crystal & symmetry & system & method & remark & d(Cd–Te) of the most stretched bond at mean linear strain ε = 12% [Å] & d(Cd–Te) of the most stretched bond at mean linear strain ε = 14% [Å] & d(Cd–Te) of the most stretched bond at mean linear strain ε = 16% [Å] & d(Cd–Te) of the most stretched bond at mean linear strain ε = 18% [Å] & d(Cd–Te) of the most stretched bond at mean linear strain ε = 20% [Å] \\
\hline
CdTe & F-43m, No. 216 & equitriaxial tensile stress state & r2SCAN meta-GGA & past the first instability in r2SCAN & 3.178 & 3.235 & 3.292 & 3.349 & 3.405 \\